First-principles data

According to SevenNet-0+D3(BJ) (machine-learned potential), a Te-on-Ge substitution in cubic antiperovskite Ca3GeO (space group Pm-3m) (site fraction 1/8) has a substitution energy of -1.60 eV.
According to PET-MAD-S 1.6 (machine-learned potential), Cd substituting for Nb in Nb3Ir (space group Pm-3n) (1 in 24) has a substitution energy of 1.25 eV.
At the DFT (PBEsol) level, a Zn-on-Al substitution in tetragonal AlMgY2 (space group P4/mmm) (site fraction 1/8) shows a substitution energy of 0.41 eV.
At the DFT (r2SCAN) level, a Ga-on-Zn substitution in tetragonal Ir2VZn (space group P4/mmm) (site fraction 1/8) shows a substitution energy of -0.52 eV.
At the DFT (PBEsol) level, Mg substituting for Ge in WGe2 (space group I4/mmm) (1 in 18) shows a substitution energy of 0.34 eV.
According to r2SCAN+SOC, an In-on-Al substitution in hexagonal Al3Cu3Ni2 (space group P-62m) (site fraction 1/9) (remark: doubtful: it includes the strain energy of another functional's geometry) has a substitution energy of 1.25 eV.
According to DFT-LDA, a W-on-Mo substitution in rhombohedral Mo2Nb2O11 (space group R-3m) (site fraction 1/4) (remark: doubtful: it includes the strain energy of another functional's geometry) has a substitution energy of -0.14 eV.
At the DFT (r2SCAN) level, a Mg-on-Al substitution (site 4 of 6) in monoclinic Al3GaN3P (space group Cm) (site fraction 1/18) shows a substitution energy of 0.56 eV.